DFT results

| Compound | Space group | Case | Theory | Remark | Result |
|---|---|---|---|---|---|
| SrInB2O6 | R-3, rhombohedral | neutral vacant B site (VB), 40-atom simulation cell | r²SCAN | - | mean outward NN displacement Δr around the defect -0.550 Å; displacement d_max of the most displaced host atom 1.321 Å |
| ScTiPd6 | P4/mmm | Au substituting for Pd (next to 8 Pd and 4 Ti), 1 in 24 | rev-vdW-DF2 | doubtful | electronic DOS in a window of about ±0.4 eV centered on the Fermi energy 0.479 states/eV per atom |
| La5FeAg2 | Pbam, orthorhombic | - | HISS+SOC | - | electronic DOS in a window of about ±0.4 eV centered on the Fermi energy 0.878 states/eV per atom |
| wurtz-stannite MgCu2SiSe4 | - | - | HISS | - | calculated widest gap in the density of states around EF 2.721 eV; calculated occupied-unoccupied gap 2.721 eV |